Relaxed structures from a DFT study of these cases, among others:
- the reaction HF(g) → HF(surface, split or whole) on a rearranged form of amorphous Si3N4 with NH2 and NH, after adsorbing 0.9 HF per nm²
- the removal of one surface atom as NH3(g) on a rearranged form of amorphous Si3N4 with NH2 and NH, after adsorbing 0.9 HF per nm²
- the reaction HF(g) → HF(surface, split or whole) on a rearranged form of amorphous Si3N4 with NH2 and NH, after adsorbing 1.7 HF per nm²
- the removal of one surface atom as NH3(g) on a rearranged form of amorphous Si3N4 with NH2 and NH, after adsorbing 1.7 HF per nm²
- the reaction HF(g) → HF(surface, split or whole) on a rearranged form of amorphous Si3N4 with NH2 and NH, after adsorbing 3.4 HF per nm²
- the removal of one surface atom as NH3(g) on a rearranged form of amorphous Si3N4 with NH2 and NH, after adsorbing 3.4 HF per nm²
- the reaction HF(g) → HF(surface, split or whole) on a rearranged form of amorphous Si3N4 with NH2 and NH, after adsorbing 5.2 HF per nm²
- the removal of one surface atom as SiF4(g) on a rearranged form of amorphous Si3N4 with NH2 and NH, after adsorbing 5.2 HF per nm²

They can include metastable forms and reference structures, such as a clean host or a free molecule. Learned potentials proposed many of the starting structures, and made any amorphous part.

The surface at one coverage (F6H34N46Si31), relaxed in r2SCAN+rVV10 with the first 39 atoms held:
117
Lattice="10.7284 0 0 0.5929 10.8538 0 0 0 29" pbc="T T F"
H 2.188 4.547 2
H 5.754 2.33 2.18
H 10.494 4.261 2.169
H 3.997 7.335 2.398
H 6.981 8.052 2.417
H 3.483 2.948 2.589
H 6.258 10.457 2.727
H 5.228 4.859 2.786
Si 1.007 4.577 2.898
H 1.956 8.568 3.009
H 10.335 1.802 3.179
N 3.734 6.919 3.282
Si 5.192 1.868 3.478
N 3.711 2.662 3.536
N 8.811 6.255 3.483
H 2.967 10.382 3.474
N 5.474 0.144 3.553
H 8.732 0.884 3.605
H 11.187 8.916 3.608
N 0.959 6.191 3.706
Si 7.428 7.49 3.714
N 8.138 0.096 3.828
Si 4.791 5.75 3.882
Si 2.231 7.385 3.867
N 10.335 8.554 4.019
N 1.193 3.546 4.276
Si 10.277 6.88 4.401
N 3.258 10.443 4.433
Si 10.619 2.415 4.501
N 6.178 6.616 4.522
Si 6.697 0.455 4.707
N 6.376 2.136 4.84
Si 2.889 3.427 4.774
Si 9.291 9.658 4.783
Si 8.696 4.95 4.914
N 7.897 8.588 4.904
N 9.094 3.269 4.985
N 3.942 4.813 5.137
N 2.371 7.853 5.543
Si 2.07 0.786 5.519
N 0.401 1.171 5.461
Si 7.556 2.966 5.786
N 9.834 5.933 5.782
Si 3.309 9.307 5.765
N 7.288 4.693 5.933
N 2.995 2.168 5.961
Si 6.466 6.196 6.221
Si 6.704 8.983 6.154
N 4.943 8.913 6.296
N 7.21 10.641 6.335
N 9.861 10.231 6.443
Si 0.099 0.108 6.809
N 2.374 10.426 6.759
Si 4.044 4.96 6.863
N 8.21 2.025 7.117
Si 2 6.939 7.094
N 7.155 7.597 7.132
N 5.06 6.266 7.233
Si 7.995 0.274 7.279
N 2.393 5.222 7.285
Si 10.074 5.583 7.413
H 5.123 0.48 7.494
Si 3.624 2.216 7.583
N 4.678 3.553 7.562
N 10.628 3.953 7.739
N 0.428 6.87 7.833
Si 4.709 7.936 7.755
Si 9.633 2.533 8.034
N 4.357 0.783 8.095
N 3.043 7.795 8.141
N 10.642 1.146 8.212
Si 1.536 4.113 8.322
H 5.211 3.656 8.441
N 8.693 5.722 8.404
N 2.267 2.59 8.607
Si 7.9 7.202 8.613
H 2.677 8.618 8.611
F 0.707 9.314 8.632
N 7.739 0.083 8.978
N 5.234 9.01 9.039
H 8.558 5.007 9.105
Si 10.721 7.938 9.074
N 9.049 8.328 9.157
H 7.313 0.927 9.348
Si 1.292 1.318 9.308
Si 4.589 10.607 9.412
F 8.983 2.882 9.488
N 2.895 10.847 9.701
F 1.428 4.809 9.779
F 6.848 6.914 9.792
H 5.575 8.573 9.886
Si 8.778 9.733 10.088
N 5.944 3.321 10.241
H 6.95 3.236 10.335
H 3.514 7.075 10.378
H 5.536 2.425 10.51
H 2.555 10.385 10.55
N 0.572 7.58 10.627
N 0.544 1.74 10.807
H 10.52 2.413 10.818
H 1.04 6.7 10.787
N 4.711 0.228 10.911
H 5.642 4.008 10.922
H 10.034 0.046 10.99
F 7.556 9.415 11.076
N 10.131 10.007 11.09
H 6.107 10.601 11.282
H 4.75 6.946 11.432
N 3.738 6.988 11.368
H 4.059 0.446 11.649
H 1.173 1.926 11.576
H 3.399 6.075 11.653
Si 11.08 8.776 11.83
H 2.627 8.661 12.207
N 1.875 9.343 12.341
F 10.256 8.169 13.056
H 1.963 9.801 13.237

The surface at one coverage (F8H36N46Si31), relaxed in r2SCAN+rVV10 with the first 39 atoms held:
121
Lattice="10.7284 0 0 0.5929 10.8538 0 0 0 29" pbc="T T F"
H 2.188 4.547 2
H 5.754 2.33 2.18
H 10.494 4.261 2.169
H 3.997 7.335 2.398
H 6.981 8.052 2.417
H 3.483 2.948 2.589
H 6.258 10.457 2.727
H 5.228 4.859 2.786
Si 1.007 4.577 2.898
H 1.956 8.568 3.009
H 10.335 1.802 3.179
N 3.734 6.919 3.282
Si 5.192 1.868 3.478
N 3.711 2.662 3.536
N 8.811 6.255 3.483
H 2.967 10.382 3.474
N 5.474 0.144 3.553
H 8.732 0.884 3.605
H 11.187 8.916 3.608
N 0.959 6.191 3.706
Si 7.428 7.49 3.714
N 8.138 0.096 3.828
Si 4.791 5.75 3.882
Si 2.231 7.385 3.867
N 10.335 8.554 4.019
N 1.193 3.546 4.276
Si 10.277 6.88 4.401
N 3.258 10.443 4.433
Si 10.619 2.415 4.501
N 6.178 6.616 4.522
Si 6.697 0.455 4.707
N 6.376 2.136 4.84
Si 2.889 3.427 4.774
Si 9.291 9.658 4.783
Si 8.696 4.95 4.914
N 7.897 8.588 4.904
N 9.094 3.269 4.985
N 3.942 4.813 5.137
N 2.371 7.853 5.543
Si 2.065 0.782 5.522
N 0.401 1.178 5.468
Si 7.566 2.959 5.791
N 9.844 5.928 5.781
Si 3.301 9.305 5.768
N 7.288 4.691 5.937
N 3.003 2.166 5.958
Si 6.479 6.2 6.226
Si 6.703 8.978 6.155
N 4.937 8.914 6.303
N 7.197 10.641 6.316
N 9.862 10.223 6.458
Si 0.087 0.132 6.822
Si 4.02 4.989 6.85
N 2.364 10.424 6.766
N 8.198 2.011 7.122
Si 1.966 6.954 7.1
N 7.163 7.608 7.148
N 5.064 6.266 7.234
Si 7.98 0.274 7.258
N 2.37 5.229 7.265
H 5.141 0.496 7.435
Si 10.068 5.59 7.425
Si 3.618 2.219 7.576
N 4.658 3.575 7.562
N 10.619 3.952 7.763
N 0.401 6.91 7.848
Si 4.696 7.927 7.755
N 4.412 0.811 8.079
Si 9.58 2.545 8.144
N 3.032 7.787 8.138
N 10.621 1.124 8.245
Si 1.522 4.1 8.305
H 5.251 3.72 8.369
N 8.69 5.724 8.409
N 2.27 2.578 8.592
Si 7.889 7.177 8.644
H 2.675 8.582 8.659
N 7.579 0.007 8.914
H 8.506 4.917 9.015
N 5.217 9 9.035
F 0.743 9.231 8.982
H 6.833 0.64 9.191
Si 10.701 7.846 9.219
Si 1.295 1.315 9.318
N 9.039 8.28 9.287
Si 4.574 10.592 9.325
N 8.786 3.047 9.589
N 2.929 10.849 9.679
F 1.524 4.794 9.76
F 6.777 6.898 9.763
H 8.027 2.465 9.911
H 5.551 8.585 9.897
Si 8.628 9.726 10.065
H 3.531 6.379 10.251
H 9.416 3.234 10.362
H 2.64 10.396 10.572
F 4.78 0.155 10.667
N 0.493 7.258 10.722
N 0.618 1.954 10.767
H 1.511 7.184 10.801
H 3.356 3.311 10.917
F 9.847 10.229 10.955
F 7.481 9.488 11.122
H 10.614 1.381 11.17
N 3.489 6.572 11.248
H 1.333 2.147 11.469
H 3.865 1.95 11.642
F 8.959 6.158 11.552
H 4.446 6.645 11.577
H 3.067 5.764 11.695
N 3.378 2.826 11.809
H 0.86 4.38 11.853
Si 10.457 6.454 11.999
H 2.701 8.564 12.098
N 2.285 9.488 12.2
H 1.291 9.347 12.343
H 3.962 3.371 12.433
N 0.605 5.108 12.505
H 2.658 9.902 13.046
F 10.295 7.375 13.284
H 0.502 4.753 13.442

The surface at one coverage (F8H36N46Si31), relaxed in r2SCAN+rVV10 with the first 39 atoms held:
121
Lattice="10.7284 0 0 0.5929 10.8538 0 0 0 29" pbc="T T F"
H 2.188 4.547 2
H 5.754 2.33 2.18
H 10.494 4.261 2.169
H 3.997 7.335 2.398
H 6.981 8.052 2.417
H 3.483 2.948 2.589
H 6.258 10.457 2.727
H 5.228 4.859 2.786
Si 1.007 4.577 2.898
H 1.956 8.568 3.009
H 10.335 1.802 3.179
N 3.734 6.919 3.282
Si 5.192 1.868 3.478
N 3.711 2.662 3.536
N 8.811 6.255 3.483
H 2.967 10.382 3.474
N 5.474 0.144 3.553
H 8.732 0.884 3.605
H 11.187 8.916 3.608
N 0.959 6.191 3.706
Si 7.428 7.49 3.714
N 8.138 0.096 3.828
Si 4.791 5.75 3.882
Si 2.231 7.385 3.867
N 10.335 8.554 4.019
N 1.193 3.546 4.276
Si 10.277 6.88 4.401
N 3.258 10.443 4.433
Si 10.619 2.415 4.501
N 6.178 6.616 4.522
Si 6.697 0.455 4.707
N 6.376 2.136 4.84
Si 2.889 3.427 4.774
Si 9.291 9.658 4.783
Si 8.696 4.95 4.914
N 7.897 8.588 4.904
N 9.094 3.269 4.985
N 3.942 4.813 5.137
N 2.371 7.853 5.543
Si 2.068 0.783 5.52
N 0.401 1.175 5.465
Si 7.559 2.966 5.787
N 9.839 5.935 5.784
Si 3.306 9.303 5.768
N 7.294 4.695 5.942
N 2.999 2.163 5.953
Si 6.471 6.201 6.227
Si 6.702 8.98 6.154
N 4.94 8.915 6.304
N 7.207 10.64 6.321
N 9.866 10.221 6.452
Si 0.094 0.116 6.808
N 2.366 10.421 6.764
Si 4.037 4.968 6.863
N 8.219 2.016 7.109
Si 1.975 6.95 7.104
N 7.157 7.607 7.145
N 5.059 6.269 7.228
Si 7.987 0.269 7.269
N 2.379 5.226 7.287
Si 10.074 5.599 7.421
H 5.182 0.52 7.49
Si 3.637 2.224 7.566
N 4.68 3.561 7.551
N 10.618 3.95 7.724
Si 4.7 7.926 7.756
N 0.408 6.908 7.859
Si 9.632 2.525 8.043
N 4.396 0.801 8.079
N 3.036 7.791 8.133
N 10.643 1.131 8.227
Si 1.528 4.086 8.294
H 5.246 3.667 8.417
N 8.707 5.741 8.427
N 2.273 2.571 8.579
Si 7.905 7.216 8.636
H 2.673 8.566 8.675
N 7.665 0.069 8.937
H 8.468 4.967 9.031
N 5.213 8.994 9.045
F 0.746 9.284 8.957
Si 10.707 7.898 9.196
N 9.047 8.339 9.221
H 7.308 0.945 9.312
Si 1.313 1.31 9.31
Si 4.605 10.595 9.339
F 8.985 2.874 9.49
N 2.354 0.002 9.7
F 1.407 4.718 9.78
F 6.833 6.912 9.788
H 5.561 8.569 9.897
H 3.525 6.329 10.029
Si 8.669 9.767 10.104
N 5.931 3.635 10.178
H 6.879 3.714 10.523
H 5.396 4.447 10.506
H 0.763 6.241 10.529
H 2.57 10.294 10.467
H 5.529 2.812 10.618
F 4.792 0.158 10.69
N 0.551 7.228 10.653
N 0.594 1.749 10.812
H 10.531 2.376 10.823
N 3.962 5.946 10.863
H 9.963 0.128 11.001
F 7.441 9.369 11.047
N 9.858 10.267 11.182
H 3.213 5.528 11.403
H 4.299 6.742 11.399
H 1.241 2.005 11.545
Si 1.028 7.761 12.184
H 3.161 8.744 12.167
N 2.174 9.009 12.208
H 9.771 10.046 12.16
H 6.016 7.969 12.396
H 5.48 9.484 12.405
N 5.199 8.53 12.612
F 1.569 6.439 12.898
H 2.048 9.73 12.905
F 10.547 8.225 13.112
H 5.066 8.466 13.615
